DFT results

Q: What does r2SCAN + spin-orbit coupling give for hole transport in half-Heusler BiPdLa (remark: The undoped crystal's own electrons and holes change the coefficient by 10 μV/K or more up to 10¹⁸ per cm³ at 300 K, up to 10¹⁹ at 600 K and up to 10²⁰ at 900 K, and the second set's often at heavier doping and lower temperature too. Those values, of which some even have their sign reversed, hang on the gap, and on giving electrons and holes the same relaxation time. HSE06 gives these bands a gap of 0.24 eV)?
A: The S at carrier concentration 1e+18 cm⁻³ and T = 300 K is 207 μV/K, the S at carrier concentration 1e+19 cm⁻³ and T = 300 K is 180 μV/K and the S at carrier concentration 1e+20 cm⁻³ and T = 300 K is 57 μV/K.

Task: estimate the r²SCAN result for trigonal Zr$_{3}$CN$_{2}$ (P-3m1).
Answer: ħω_max 77 meV

Q: What does HSE06 + spin-orbit coupling give for tetragonal ZnHgSe$_{2}$ (P-4m2)?
A: The ratio of a-axis electrical conductivity to relaxation time at 600 K without doping is 0.0013 ×10¹⁸ per Ω m s, the ratio of a-axis electrical conductivity to relaxation time at 900 K without doping is 0.033 ×10¹⁸ per Ω m s, the σ$_{c}$/τ (undoped, 600 K) is 0.0010 ×10¹⁸ per Ω m s and the σ$_{c}$/τ (undoped, 900 K) is 0.027 ×10¹⁸ per Ω m s.

Q: What does r2SCAN+U give for triclinic V$_{2}$InO$_{6}$ (P-1) (for T = 300 K)?
A: The median mean free path of heat carriers is 29 nm, the median speed of heat-carrying phonons is 3.2 km/s and the median phonon lifetime (heat-carrying modes) is 8.1 ps.

Task: estimate the r²SCAN result for triclinic ZrHf$_{7}$O$_{16}$ (P1) (for T = 600 K).
Answer: phonon frequency below which 50% of the heat is carried for a grain size of 100 nm 78 cm-1 and phonon frequency below which 90% of the heat is carried for a grain size of 100 nm 403 cm-1

Q: What does r2SCAN + spin-orbit coupling give for hole transport in rhombohedral B$_{4}$C?
A: The S at carrier concentration 1e+18 cm⁻³ and T = 900 K is 760 μV/K, the S at carrier concentration 1e+19 cm⁻³ and T = 900 K is 562 μV/K, the S at carrier concentration 1e+20 cm⁻³ and T = 900 K is 363 μV/K and the S at carrier concentration 1e+21 cm⁻³ and T = 900 K is 168 μV/K.

Task: estimate the r²SCAN result for tetragonal ZnCdGe$_{2}$P$_{4}$ (I-4).
Answer: highest polar longitudinal optical phonon frequency 399 cm-1

Task: estimate the r²SCAN result for monoclinic MgBaP$_{2}$O$_{7}$ (P2$_{1}$/c).
Answer: rms displacement of Ba along the a axis at 298 K 0.085 Å, u$_{rms}$(Ba) along b at 298 K 0.082 Å, rms thermal displacement of Ba atoms parallel to c at 298 K 0.107 Å, rms displacement of Mg along the a axis at 298 K 0.086 Å, u$_{rms}$(Mg) along b at 298 K 0.077 Å and rms thermal displacement of Mg atoms parallel to c at 298 K 0.095 Å

Q: What does r2SCAN+U give for monoclinic VTiLa$_{2}$O$_{6}$ (P2$_{1}$/c) (for T = 600 K)?
A: The frequency at 50% cumulative lattice thermal conductivity is 52 cm-1 and the frequency at 90% cumulative lattice thermal conductivity is 199 cm-1.

Task: estimate the r²SCAN result for anhydrite III (CaSO$_{4}$) (P6$_{2}$22) (for T = 600 K).
Answer: lattice contribution to the thermal conductivity parallel to a 1.3 W/(m·K), κ$_{L}$ along b 1.3 W/(m·K) and lattice thermal conductivity along the c axis 1.9 W/(m·K)

Task: estimate the r2SCAN+rVV10 result for rhombohedral CaBa$_{4}$Te$_{5}$ (R-3m).
Answer: frequency of the highest phonon mode 194 cm-1, frequency of the uppermost LO branch as q → 0 194 cm-1, ⟨ω$_{ph}$⟩ 89 cm-1, first-moment Debye temperature 171 K, largest phonon band gap 0 cm-1 and ZPE 16.6 meV/atom

Q: What does r2SCAN + spin-orbit coupling give for holes in ZnInGaO4 (R3m)?
A: The maximum S²σ/τ at 300 K is 11 ×10¹⁰ W/(m K² s), the maximum S²σ/τ at 600 K is 23 ×10¹⁰ W/(m K² s) and the maximum S²σ/τ at 900 K is 34 ×10¹⁰ W/(m K² s).

Task: estimate the r2SCAN + spin-orbit coupling result for hole transport in rhombohedral AgNO$_{3}$ (R3m).
Answer: maximum S²σ/τ at 300 K 24 ×10¹⁰ W/(m K² s), maximum S²σ/τ at 600 K 39 ×10¹⁰ W/(m K² s) and maximum S²σ/τ at 900 K 41 ×10¹⁰ W/(m K² s)

Q: What does r2SCAN+U give for triclinic Co$_{3}$Cr$_{4}$P$_{6}$O$_{24}$ (P-1) (remark: without LO-TO splitting)?
A: The top zone-centre optical mode is 1238 cm-1.

Task: estimate the r²SCAN result for tetragonal WCaBa$_{2}$O$_{6}$ (I4/m).
Answer: wavenumber of the most intense infrared band 578 cm-1, intensity of the strongest IR band 2794 km/mol, summed IR intensity ΣI_IR 10433 km/mol and highest polar longitudinal optical phonon frequency 719 cm-1

Task: estimate the r2SCAN+rVV10 result for monoclinic IrGaS$_{3}$ (P2$_{1}$/m).
Answer: frequency of the highest phonon mode 435 cm-1, frequency of the uppermost LO branch as q → 0 435 cm-1, ⟨ω$_{ph}$⟩ 244 cm-1, first-moment Debye temperature 467 K, largest phonon band gap 44 cm-1 and ZPE 45.3 meV/atom